DFT results

Crystal  Space group  Case  Theory  Remark  Result  measured
9R Cu  -  (0001) surface plane, 12.4 Å film  PBEsol  doubtful: the k-mesh, or the interpolation on it, may be too coarse  E<sub>vac</sub> − E<sub>F</sub> 5.04 eV  Cu (phase not stated): work function = 4.65 eV (polycrystal or average over low-index faces)
niobium tungsten molybdenum carbide NbWMo<sub>2</sub>C<sub>2</sub>  #4  (001) surface plane, 12.1 Å film  PBEsol  -  surface energy γ 3.54 J/m2  -
Ru3Co2RhAl6  Cmmm  -  r2SCAN  -  calculated density 7.494 g/cm³; ⟨d<sub>NN</sub>⟩ 2.519 Å; a-axis lattice constant 4.157 Å; length of lattice vector b 12.47 Å; lattice parameter c 5.861 Å; average distance from Co to its 8 nearest neighbors 2.528 Å  -
In<sub>2</sub>BiSbTe<sub>4</sub>  #10  Te-site Se (next to 2 Bi, 3 In and 1 Sb), 1 in 16  PBEsol  doubtful  substitution energy -0.23 eV  -